Calculated properties

a-InGaZnO (In:Ga:Zn = 1:4:1), In atom (bonded to 5 O; 3.34 Å from the defect) at an O vacancy (charge +2; the missing O was bonded to 1 In and 2 Ga; nearest metals In at 2.2 Å, Ga at 2.7 Å, Ga at 2.8 Å, In at 3.3 Å and Ga at 3.5 Å) by LAK on r²SCAN geometries (remark: such values missed their lab check, which had only other elements; a learned potential made the glass) → C_Q(¹¹⁵In) -190 MHz
the reaction CH3NH* → CH3* + NH* on Al-terminated Al3Ti(110) by rev-vdW-DF2 (remark: this method missed its lab check) → forward activation barrier from the adsorbed reactant 1.75 eV
gaseous AlCl(OEt), name: chloro(ethoxo)aluminium by ωB97M-V//ωB97X-D3(BJ) → weight of Al-centered 3s orbitals in the vertical-ionization hole orbital 48 %, weight of Al-centered 3p orbitals in the vertical-ionization hole orbital 25 %, weight of Cl-centered 3p orbitals in the vertical-ionization hole orbital 14 %, fraction of the vertically ionized orbital outside the occupied free-atom shells 6 %, RMS radius of the vertically ionized orbital 1.7 Å
HF on Ru(0001) by r²SCAN+rVV10//rev-vdW-DF2 (remark: the same calculation in rev-vdW-DF2 missed its lab check) → adsorption energy, with more negative values meaning stronger binding -0.33 eV
otherwise H-covered Si(001)-2×1, band of the Ge-C stretch of CH3 bonded to Ge (mixed with the motion of the slab's own bonds; one mode per cell) at the reacting site after the step SiH3CH3(g) → SiH3* + CH3* (at the two atoms of one dimer (bare Ge and bare Ge)), 2.4 nm² cell by rev-vdW-DF2 (remark: the product may have lower forms) → mean internuclear distance r of the bonds taking part in the stretch 1.983 Å
pristine iridium (111) substrate, N atom (in CH3N; bonded to C, and to 3 Ir of the surface) of the adsorbed product of the step NMe2* → NMe* + CH3* (earlier: NMe2 is adsorbed alone), θ = 0.98 nm⁻² by r²SCAN ΔSCF on r²SCAN+rVV10 geometries (remark: its lab check passed, but had no case like this; the product may have lower forms) → BE(N 1s) relative to the Fermi edge with single-line experimental calibration 398.17 eV
monoclinic HfO2 [P21/c], La on Hf's site, charge +2, spin 3/2, about C1 symmetry, nucleus: La with 7 O at 2.34 to 2.42 Å, part of the defect, 4.31 Å from the atom with the most spin by HSE06 (remark: a lower, rearranged state exists; the isotropic part lacks core polarization) → isotropic HFCC for lanthanum-139 68.0 MHz, anisotropic ¹³⁹La hyperfine coupling constant b (A∥ = a + 2b) -9.98 MHz
amorphous Al2O3 on amorphous InGaZn4O7, O atom (bonded to 2 Al at 1.84 to 1.89 Å and 1 Zn at 1.87 Å; 3.2 Å from the defect's centre; 0.3 Å into the amorphous Al2O3 from the interface) at C on O's site with added H (charge +3; 1.8 Å into the amorphous InGaZn4O7 from the interface) in a stack by PBEsol ΔSCF on HSE06 geometries (remark: atoms' shifts narrowly missed their lab check; one small model of the interface; includes a wider rearrangement of the stack; a lower structure may be missing; includes this model's interface dipole) → E_B − ⟨E_B⟩ for O 1s (average taken inside the amorphous InGaZn4O7 without the defect) 0.50 eV, initial-state contribution to the O 1s core-level shift relative to the mean line position inside defect-free amorphous InGaZn4O7 -0.27 eV, core-hole relaxation contribution to the O 1s chemical shift vs. the defect-free a-InGaZn4O7 interior average 0.77 eV
bare TiN(100) surface, reaction Ru(EtCp)2 → C14H17Ru* + H* (by C-H scission, on the surface's metal atoms; Ru(EtCp)2 = bis(ethylcyclopentadienyl)ruthenium) at a full inhibitor layer of butylamine (bound by BuNH2 → C4H10N* + ½ H2; 5.6 per nm²), surface cell area 1.78 nm² by r²SCAN+rVV10 (remark: not checked against measurements; other bonds change too) → reaction energy from the separated reactants to the adsorbed products 1.89 eV
MoF6 on Mo(110) by optB88-vdW//rev-vdW-DF2 (remark: the same calculation in rev-vdW-DF2 missed its lab check on binding energies; an adsorbed state has a lower form, perhaps behind a barrier) → harmonic free energy of adsorption at 10 Pa and 200 °C -1.67 eV, harmonic free energy of adsorption at 10 Pa and 300 °C -1.44 eV, harmonic free energy of adsorption at 10 Pa and 400 °C -1.22 eV
the reaction AlH(CH3)2* → AlH(CH3)* + CH3* on Al/Ir-terminated IrAl(110) by harmonic transition-state theory on rev-vdW-DF2 (remark: this method missed its lab check on barriers; it probably has a faster way to split) → log10 of the reactive sticking probability at 300 °C 0.0
gaseous PtO(OH)2, name: dihydroxooxoplatinum by PBE0-D3(BJ)//ωB97X-D3(BJ) (remark: not checked against measurements) → vertical IE 9.41 eV, adiabatic ionization energy 9.24 eV, E(neutral) − E(anion) with both at the neutral equilibrium geometry 1.43 eV, adiabatic electron affinity EA_ad 2.65 eV, anion vertical electron detachment energy (VEDE) 3.41 eV
α-quartz SiO2 [P3221], P on O's site, net spin 2 μB at charge +1 and 1 μB at charge 0 by HSE06 (remark: the spin is unsure) → mass-weighted displacement ΔQ between charge states +1 and 0 2.85 amu^½ Å, maximum displacement of any atom between the q = +1 and q = 0 geometries 0.24 Å
gas-phase dissociative ionization e⁻ + AlCl2(NHtBu) → AlCl2 + NHtBu⁺ (rearranged) + 2 e⁻ by ωB97M-V//ωB97X-D3(BJ) (remark: not checked against measurements) → thermochemical threshold at 0 K 9.27 eV
gas-phase MoF5⁺ production via e⁻ + MoF5(NCO) → MoF5⁺ + NCO + 2e⁻ by ωB97M-V//ωB97X-D3(BJ) (remark: not checked against measurements) → thermochemical threshold at 0 K 12.41 eV
cyclo[C(O)CH2CHCHCHCHCHCH] adsorbed on Cu(111) by detailed balance with unit sticking on rev-vdW-DF2 (remark: this method missed its lab check on binding energies) → log10 of the desorption rate constant in s⁻¹ at 200 °C 6.2, log10 of the desorption rate constant in s⁻¹ at 300 °C 8.3, log10 of the desorption rate constant in s⁻¹ at 400 °C 9.7